First-principles data

YNi<sub>5</sub> [P6/mmm, No. 191]; PBE; magnetization M 0.16 μB per atom
galena (lead sulfide); PBEsol; a 5.908 angstrom; volumetric mass density 7.707 g/cm^3; average nearest-neighbour interatomic distance 2.954 angstrom; mean bond length at the S site for 6-fold coordination 2.954 angstrom; vs experiment: a = 5.936 Å (halite, 298 K), density = 7.6 g/cm³ (galena)
Na4HgP2 [R-3m], Si substituting for P, 1 in 8; AM05 (remark: doubtful: the moment doesn't fit the electron count, so bands are partly filled on this k-mesh); computed largest eigenvalue gap in the neighborhood of the Fermi level 0.639 eV; computed gap between the highest occupied and lowest unoccupied levels 0.000 eV
4H-silicon carbide (10-10) surface, 10.7 Å layer with hydrogen surface passivation; PBE0@PBE; E<sub>vac</sub> − E<sub>VBM</sub> 5.97 eV
ScSbSeTe2 [R3m], Cl substituting for Te (next to 3 Sc), 12.5% Cl; PBE+D3(BJ); a 4.010 angstrom; c lattice constant 29.47 angstrom; doped-site bond distance d<sub>avg</sub>, averaged over the 3 nearest neighbours 2.660 angstrom; change in cell volume per atom -1.400 %
MoReS<sub>2</sub>Te<sub>2</sub> [Cm, No. 8], two-dimensional crystal, 1-layer; PET-OMAD-S (machine-learned potential) (remark: doubtful: it includes the strain energy of another functional's geometry); formation enthalpy -0.34 eV atom⁻¹
NaMnFeAs<sub>2</sub> [Cmme, No. 67]; LDA (remark: doubtful: it includes the strain energy of another functional's geometry); formation enthalpy -0.25 eV atom⁻¹
TaAsP (100) surface [C2/m, No. 12], 16.1 Å thick; PBE; surface energy γ 1.56 J m-2
Ta3B4 [Immm]; PBEsol; DOS within ~0.4 eV of E<sub>F</sub> 0.267 states/eV per atom
In4SeS3 [Pm]; PBEsol; ε<sub>s</sub> 19.9
iron monoboride (001) surface [Cmcm, No. 63], 7.4 Å thick; PBE; DOS within ~0.2 eV of E<sub>F</sub> 0.786 states/eV per atom; DOS spin polarization near E<sub>F</sub> -62.58 %; largest on-site spin moment 1.641 μ_B
InGa<sub>2</sub>P<sub>2</sub>As (010) surface [Imm2, No. 44], 8.0 Å thick; PBEsol; surface energy γ 0.72 J m-2